{"formula": "CdGa4Sb4S", "sg": "R3m", "xc": "DFT-PBEsol", "heat of formation [eV atom⁻¹]": -0.21}
{"formula": "Hf3PTe3", "sg": "No. 11", "xc": "DFT-PBEsol", "heat of formation [eV atom⁻¹]": -0.98}
{"formula": "Ti3Pd2PtIn3 intermetallic", "sg": "No. 189", "xc": "DFT-HSE06", "heat of formation [eV atom⁻¹]": -0.61}
{"formula": "CdPSe2S", "sg": "No. 12", "case": "2D sheet, 1 layer", "xc": "PET-OMat-S+D3(BJ) (machine-learned potential)", "heat of formation [eV atom⁻¹]": -0.30}
{"formula": "Zn2LuYP2O2", "sg": "No. 10", "xc": "DFT-r2SCAN", "heat of formation [eV atom⁻¹]": -2.08}
{"formula": "barium gold antimonide Ba2Au5Sb3", "sg": "No. 115", "xc": "DFT-r2SCAN", "heat of formation [eV atom⁻¹]": -0.51}
{"formula": "niobium tungsten palladium silicide NbWPd2Si2", "sg": "No. 11", "xc": "vdW-DF-cx", "remark": "doubtful: it includes the strain energy of another functional's geometry", "heat of formation [eV atom⁻¹]": -0.46}
{"formula": "Zn2NBr", "sg": "No. 33", "xc": "vdW-DF-cx", "remark": "doubtful: it includes the strain energy of another functional's geometry", "heat of formation [eV atom⁻¹]": -0.57}
{"formula": "Cu4Zr2Te5S", "sg": "Cm", "xc": "PET-OMAD-S (machine-learned potential)", "heat of formation [eV atom⁻¹]": -0.57}
{"formula": "niobium palladium platinum germanide Nb4Pd3PtGe4", "sg": "No. 6", "xc": "PET-OMat-S (machine-learned potential)", "heat of formation [eV atom⁻¹]": -0.52}
{"formula": "La2Pd6Al", "sg": "P-3m1", "xc": "DFT-HSE06", "remark": "doubtful: it includes the strain energy of another functional's geometry", "heat of formation [eV atom⁻¹]": -1.05}
{"formula": "Sn3Pb5SeTe7", "sg": "No. 160", "xc": "SCAN+rVV10", "remark": "doubtful: it includes the strain energy of another functional's geometry", "heat of formation [eV atom⁻¹]": -0.33}
{"formula": "BaCaMn4Bi4", "sg": "Pm", "xc": "DFT-r2SCAN", "remark": "not the ground state", "heat of formation [eV atom⁻¹]": -0.36}
{"formula": "MoAl4 intermetallic", "sg": "No. 87", "xc": "optB88-vdW", "remark": "doubtful: it includes the strain energy of another functional's geometry", "heat of formation [eV atom⁻¹]": -0.20}
{"formula": "Mg3Zn4Cd2Se9", "sg": "Cm", "xc": "SCAN", "remark": "doubtful: it includes the strain energy of another functional's geometry", "heat of formation [eV atom⁻¹]": -0.97}
{"formula": "perovskite InLaO3", "xc": "DFT (LDA)", "heat of formation [eV atom⁻¹]": -2.76}